With r2SCAN+rVV10, we obtain for the reaction O-H* + ZrCl4 → O-ZrCl3* + HCl on amorphous SiO₂ surface with an OH density of 4.1 nm⁻² (A = 1.45 nm² per cell) (remark: one patch of a glass that a learned potential made; the slab has a lower form) a Bader charge on the reacting O atom in the transition state of -1.49 e, a Bader charge on the reacting H atom in the transition state of 0.47 e, a Bader charge on the reacting Zr atom in the transition state of 2.50 e and a Bader charge on the reacting Cl atom in the transition state of -0.52 e.

Calculations on the reaction O-[C3H9Si]* + Ru(EtCp)2 → O-Ru(EtCp)* + [C3H9Si]EtCp (Ru(EtCp)2 = bis(ethylcyclopentadienyl)ruthenium) at a full inhibitor layer of (dimethylamino)trimethylsilane (bound by SiMe3(NMe2) + H* → SiC3H9* + C2H7N; 2.7 per nm²), less one molecule per cell, on amorphous Al₂O₃ surface with an OH density of 7.2 nm⁻² (A = 1.11 nm² per cell) with r2SCAN+rVV10 (remark: one patch of a glass that a learned potential made; the slab has a lower form) yield a Bader charge on the reacting O atom in the transition state of -1.59 e, a Bader charge on the reacting Si atom in the transition state of 2.92 e, a Bader charge on the reacting Ru atom in the transition state of 0.81 e and a Bader charge on the reacting C atom in the transition state of -0.35 e.

With r2SCAN+rVV10, we obtain for the reaction Hf(NMe2)4 → HfC8H24N4(H)* (in which the surface's O-H bond parts, with what it took from the surface in brackets; Hf(NMe2)4 = tetrakis(dimethylamido)hafnium) at a full inhibitor layer of trimethoxy(phenyl)silane (bound by SiPh(OMe)3 + H* → SiC8H11O2* + CH4O; 2.5 per nm²), less one molecule per cell, on amorphous HfO₂ surface with an OH density of 6.7 nm⁻² (A = 1.19 nm² per cell) (remark: one patch of a glass that a learned potential made; the reference layer relaxed to a lower form) a Bader charge on the reacting O atom in the transition state of -1.33 e, a Bader charge on the reacting H atom in the transition state of 0.55 e and a Bader charge on the reacting N atom in the transition state of -1.23 e.